r2SCAN+rVV10 run on S3TaTeZr [Pm, monoclinic] (remark: doubtful: it includes the strain energy of another functional's geometry) finished: ΔE_mix vs. P2/m TaZrS4 and P2/m TaZrTe4 = 12.62 meV/atom
LDA run on S2TaTe2Zr [P2/m, monoclinic] (remark: doubtful: it includes the strain energy of another functional's geometry) finished: ΔE_mix vs. P2/m TaZrS4 and P2/m TaZrTe4 = 16.13 meV/atom